Simulation summary

- IrSF [P3m1, #156]: HSE06+D3 lattice constant a 3.343 Å, lattice constant c 4.888 Å, density 8.538 g/cm³, mean distance to the nearest neighbour 2.247 Å, shortest distance from Ir to its first shell of neighbours 2.244 Å, longest distance from Ir to its first shell of neighbours 2.254 Å
- TaNb2P3 [Imm2, #44]: r2SCAN lattice constant a 3.332 Å, lattice constant b 3.332 Å, lattice constant c 34.36 Å, density 8.003 g/cm³, mean distance to the nearest neighbour 2.536 Å
- TaCo2Al [Fm-3m, #225]: r2SCAN lattice constant a 5.921 Å, density 10.43 g/cm³, mean distance to the nearest neighbour 2.564 Å, shortest distance from Co to its first shell of neighbours 2.564 Å, longest distance from Co to its first shell of neighbours 2.564 Å [expt.: a = 5.93 Å (L2_1)]
- In4N3As [Pmm2, #25]: r2SCAN lattice constant a 3.694 Å, lattice constant b 7.533 Å, lattice constant c 5.221 Å, density 6.585 g/cm³, mean distance to the nearest neighbour 2.234 Å
- Cs2Li2TiTe4 [C222, #21]: r2SCAN lattice constant a 6.714 Å, lattice constant b 14.97 Å, lattice constant c 6.685 Å, density 4.143 g/cm³, mean distance to the nearest neighbour 2.949 Å
- Cu2GeS2Te [Imm2], at 12 GPa: HSE06 lattice constant a 3.807 Å, lattice constant b 10.99 Å, lattice constant c 5.329 Å, density 5.828 g/cm³, mean distance to the nearest neighbour 2.239 Å, mean distance from the Ge site to its 2 nearest neighbours 2.166 Å
- Cu5In [P2/m]: r2SCAN (remark: doubtful: the k-mesh, or the interpolation on it, may be too coarse) lattice constant a 3.837 Å, lattice constant c 5.661 Å
- scheelite-type ZrGeO4: PBEsol lattice constant a 4.869 Å, lattice constant c 10.54 Å, density 6.061 g/cm³, mean distance to the nearest neighbour 1.840 Å, mean distance from Zr to its 8 nearest neighbours 2.198 Å [expt.: a = 4.87, c = 10.57 Å (scheelite type)]